| Crystal | Symmetry | Case | Theory | Remark | ¹⁷O isotropic hyperfine coupling constant [MHz] | ¹⁷O anisotropic HFCC A_aniso (A∥ = A_iso + 2A_aniso) [MHz] | Oxygen-17 quadrupole coupling constant (QCC) [MHz] | ∫(ρ↑ − ρ↓) dV over the atom's Voronoi cell [electrons] |
|---|---|---|---|---|---|---|---|---|
| monoclinic HfO2 | P2_1/c, monoclinic | N–Cu defect pair (N(O)–Cu(i)), charge -1, spin 1/2, on the O site with 4 Hf at a mean 2.20 Å, about C1 symmetry, nucleus: O with 1 Cu at 1.97 Å and 3 Hf at 2.10 to 2.20 Å, 1.97 Å from the atom with the most spin | DD-PBE0 on HSE06 geometries | this charge is never the stable one | -22.9 | -10.5 | -1.82 | 0.064 |
| α-Al2O3 | R-3c, rhombohedral | Ga–Mg defect pair (Ga(Al)–Mg(Al)), charge +2, spin 3/2, about C1 symmetry, nucleus: O with 3 Al at 1.90 to 2.00 Å, with the most spin | PBEsol on HSE06 geometries | - | -9.72 | -28.9 | -7.82 | 0.619 |